Simulation summary

Formula, Space group, Case, Functional, Remark, Result
"aqueous reaction Si(NH₂)₃-N(SiH₃)₂ + HF + CH3COOH (Si–N cleavage, silicon nitride cluster model)", -, "3 further explicit waters, etchant at 1 mol/L, its parts already together, associative path", ωB97M-V/SMD//B3LYP-D4, "this method missed its lab check; in ωB97M-V/SMD it lies below a neighboring minimum, so is no barrier from that side", "Gibbs energy of the second transition state relative to the separated reactants (H transfer, 25 °C) -48.4 kJ/mol; Gibbs energy of the fourth transition state relative to the separated reactants (H transfer, 25 °C) -56.5 kJ/mol"
IGZO (InGaZnO₄), "P2/m, #10", "V(Zn)-W(In) associate, Ga and Zn ordered in rows, charge +2, spin 1/2, on the In site with 6 O at a mean 2.19 Å, about C1 symmetry, nucleus: Ga with 5 O at 1.87 to 2.18 Å, 1.87 Å from the atom with the most spin", r²SCAN on HSE06 geometries, not fully relaxed, quadrupole coupling eQVzz/h of ⁶⁹Ga -11.0 MHz; net spin on the atom (in its Voronoi cell) -0.011 electrons
interstitial H in amorphous In-Zn oxide (In:Zn = 2:1), -, -, HSE06 (relaxed in HSE06), "a learned potential made the glass; the activation energy is too high, to judge by measurements", standard deviation over samples of the long-range migration barrier from the deepest site (charge +1) 0.20 eV
an O vacancy near the interface of amorphous Al2O3 on amorphous SiO2, -, "4.4 Å into the amorphous Al2O3 from interface 1, at a site bonded to 3 Al", TASK, one site in one model; a metastable level in HSE06; includes a wider rearrangement of the stack; not converged with the cell's size; a lower structure may be missing; the same calculation in HSE06 missed its lab check, transition level above valence band of amorphous Al2O3 (+2/+1) 3.50 eV
bare RuAl(110), -, "surface Ru atom (bonded to 6 Al and 4 Ru, and to W of the adsorbate; 0.1 Å above the adsorbate-free surface's top heavy atom) beside reacted WF6 (split into F4W (on Al and Ru) and 2 × F (on Al and Ru)), coverage 1.00 per nm²", RPBE ΔSCF on r²SCAN+rVV10 geometries, "its lab check passed, but had no case like this; other products may be lower", core-level Ru 3d5/2 binding-energy shift (relative to the substrate's own line) 0.75 eV
Si3Ge (P-4m2) with Sn on 0.694% of the Si sites (2.5×10²⁰ cm⁻³), -, "ordered alloy, periodic array of neutral dopants, site beside 2 Si and 2 Ge, at the undoped r2SCAN lattice, site symmetry mm2, no spin-orbit coupling", LAK on r²SCAN geometries, "not checked against measurements; another form is close in energy, and other methods may prefer it", "dopant scattering potential for electrons (rms matrix element times cell volume, between states 0.38 Å⁻¹ apart and 0.18 eV from the band edge) 14 eV Å³"
bond scission in SiHOCH(CH₃)₂* giving CH₃CH(CH₃)O* and SiH* on C49-TiSi₂(021) terminated by Si atoms (lattice constants a < c < b), -, -, RPBE//rev-vdW-DF2, not checked against measurements; the surface itself rearranges, reaction energy (each species adsorbed separately) -0.92 eV
gas-phase reaction e + SOF → SO + F⁺ + 2e, -, -, CCSD(T)//ωB97X-D3(BJ), not checked against measurements, thermochemical threshold energy at 0 K 20.93 eV
gas-phase reaction Ta((CH3)3CN)(N(CH3)2)3 → Ta(CH3C(CH3)N)(N(CH3)2)3 + CH3, -, -, a collision-limit estimate on ωB97M(2)//PBE0-D3(BJ) with Lindemann falloff, not checked against measurements, "log10 of an upper bound on the rate constant in s⁻¹ (300 °C, in 100 Pa of N2) -9.3"
bare TiN(100), -, "reaction AcOH → OAc* + H* (by O-H scission, with the H going to the surface's N; AcOH = acetic acid), 1.16 nm² cell", RPBE//r²SCAN+rVV10, not checked against measurements, reaction energy (from the separated reactants to the adsorbed products) -0.71 eV
ScAl, "Pm-3m, #221", "Clᵢ, most stable site, Cl next to 2 Al and 4 Sc, Cl taken from Cl2 gas", PBEsol on rescaled r²SCAN geometries, not checked against measurements, solution energy (without zero-point energy) 0.72 eV; solution energy (with zero-point energy from r2SCAN) 0.76 eV
"EtOH adsorbed on hydroxylated α-Al2O3(0001), with 15.3 bridging OH per nm²", -, "coverage 0.73 per nm², intact", ωB97M-V//r²SCAN+rVV10, not checked against measurements, adsorption energy (negative if bound) -0.74 eV
Ne + Zr system (two neutral atoms in free space), -, "lowest electronic state found, relative to the separate atoms", scalar-relativistic r²SCAN, not checked against measurements, interaction energy (0.2 Å apart) 7645.8 eV; interaction energy (0.25 Å apart) 4785.9 eV; interaction energy (0.3 Å apart) 3126.8 eV; interaction energy (0.35 Å apart) 2129.7 eV; interaction energy (0.4 Å apart) 1509.5 eV; interaction energy (0.45 Å apart) 1106.9 eV
AlFI₂* -> AlI₂* + F* on γ-TiAl(110) with Al termination, -, -, harmonic transition-state theory on rev-vdW-DF2, this method missed its lab check on barriers, "log10 of the forward rate constant in s⁻¹ (200 °C) 7.6; log10 of the forward rate constant in s⁻¹ (300 °C) 8.5; log10 of the forward rate constant in s⁻¹ (400 °C) 9.2; log10 of the backward rate constant in s⁻¹ (300 °C, per site at unit coverages) 10.9; log10 of the reaction probability per collision from the gas (300 °C) 0.0"
bare AlN(10-10), -, "reaction Hf(NMe2)4 → Hf(NMe2)3* + NMe2* (dissociative adsorption), 0.93 nm² cell", r²SCAN+rVV10, -, length of the new Hf-N bond in the product 2.19 Å; length of the new N-Al bond in the product 2.18 Å
initially clean InP(110) after adsorption of 10.9 H atoms per nm², -, "reaction 1/2 H2(g) → H(surface), 1.47 nm² cell", r²SCAN+rVV10, "this method missed its lab check on metals; a rebuilt layer, which a real surface needn't reach", mean reaction energy (from zero up to this coverage) -0.08 eV; mean reaction energy (from 8.2 per nm² up to this coverage) 0.38 eV